DFT results

Crystal & Space group & System & Theory & Remark & Result \\
\hline
(001) tetragonal NaAlGe surface & P4/nmm, #129 & top layer Na, then Ge & r2SCAN & - & work function φ 2.07 eV \\
tetragonal lithium scandate & I4$_{1}$/amd, #141 & Mg$_\text{Sc}$ defect & r²SCAN with HSE06 band edges & further charges may be stable & full width at half maximum of the emission band at 300 K for electron capture at charge 0 0.72 eV \\